* Mg2Ir3Zn6, (100) film, about 9 Å thick (on the ordered crystal's own axes), with Cd for the outermost Mg: HSE06 calculated VBM–CBM gap 0.00 eV
* SrCa3Pd4Ag4 (space group Pmm2): PBEsol bulk modulus B_0 85 GPa
* MnFePtNi (space group Imm2), neutral V_Pt, 32-atom supercell, referenced to the pure elements: r²SCAN (remark: doubtful: it includes the strain energy of another functional's geometry) E_form 1.73 eV
* Sc2Zr2N3 (space group C2/m), (001) surface, 5.4 Å film: HISS+SOC calculated VBM–CBM gap 0.00 eV